clean Cu(111), surface Cu atom (bonded to 9 Cu, and to C of the adsorbate; level with the adsorbate-free surface's top heavy atom; one of 3 alike) beside intact adsorbed CN, θ = 1.14 nm⁻² by r2SCAN ΔSCF on r2SCAN+rVV10 geometries (remark: its lab check passed, but had no case like this) => Cu 2p3/2 XPS peak position on a Fermi-referenced binding-energy scale calibrated with one measured line 932.79 eV, Cu 2p3/2 CLS relative to the substrate component -0.01 eV, initial-state term of ΔEB(Cu 2p3/2) relative to the substrate line -0.04 eV, final-state (screening) contribution to the Cu 2p3/2 binding energy shift from the substrate line 0.03 eV